DFT results

[r²SCAN on HSE06 geometries] 4H-silicon carbide, nitrogen–sulfur defect pair (N_C–S_C), 4H polytype, charge 0, spin 1/2, on the hexagonal site of C and the quasi-cubic site of C, about Cs symmetry, nucleus: Si with 4 C at 1.88 to 1.90 Å, 2.75 Å from the atom with the most spin (remark: probably depends on the cell's size; rough, as it's sensitive to the k-mesh; the isotropic part lacks core polarization): isotropic part of the ²⁹Si hyperfine tensor = -24.2 MHz, b(²⁹Si) (A∥ = a + 2b) = -1.62 MHz
[HSE] diamond cubic silicon, indium–platinum defect pair (In_Si–Pt_Si), charge 0, spin 1/2, about Cs symmetry, nucleus: Si with 4 Si at 2.35 to 2.36 Å, 3.76 Å from the atom with the most spin, mean of 2 alike (remark: the isotropic part lacks core polarization): isotropic part of the ²⁹Si hyperfine tensor = -18.3 MHz, b(²⁹Si) (A∥ = a + 2b) = -3.74 MHz